Calculated properties

At the r2SCAN+rVV10//rev-vdW-DF2 level, Al(CH3)2Cl/Ni(111) (remark: the same calculation in rev-vdW-DF2 missed its lab check on binding energies; a bond is so stretched that an adsorbate may be little more than its pieces; a pose with a barely broken bond is lower; some starts fell apart, so it may be short-lived) shows a Gibbs free energy change on adsorption (harmonic) at 200 °C and 10 Pa of -0.54 eV, a Gibbs free energy change on adsorption (harmonic) at 300 °C and 10 Pa of -0.27 eV and a Gibbs free energy change on adsorption (harmonic) at 400 °C and 10 Pa of -0.01 eV.
According to RPBE//rev-vdW-DF2, Ir(CH2CHCH2)3/Ir(211) (remark: the same calculation in rev-vdW-DF2 missed its lab check on binding energies) has a Gibbs free energy change on adsorption (harmonic) at 200 °C and 10 Pa of -1.43 eV, a Gibbs free energy change on adsorption (harmonic) at 300 °C and 10 Pa of -1.12 eV and a Gibbs free energy change on adsorption (harmonic) at 400 °C and 10 Pa of -0.81 eV.
At the optB88-vdW//rev-vdW-DF2 level, surface-bound TaI4 on silicon-terminated TaSi2(10-12) (remark: the same calculation in rev-vdW-DF2 missed its lab check on binding energies) shows a Gibbs free energy change on adsorption (harmonic) at 200 °C and 10 Pa of -2.12 eV, a Gibbs free energy change on adsorption (harmonic) at 300 °C and 10 Pa of -1.83 eV and a Gibbs free energy change on adsorption (harmonic) at 400 °C and 10 Pa of -1.54 eV.
According to RPBE//rev-vdW-DF2, (CH3)3CNH2/Mo(321) (remark: the same calculation in rev-vdW-DF2 missed its lab check on binding energies) has a Gibbs free energy change on adsorption (harmonic) at 200 °C and 10 Pa of 0.72 eV, a Gibbs free energy change on adsorption (harmonic) at 300 °C and 10 Pa of 0.99 eV and a Gibbs free energy change on adsorption (harmonic) at 400 °C and 10 Pa of 1.25 eV.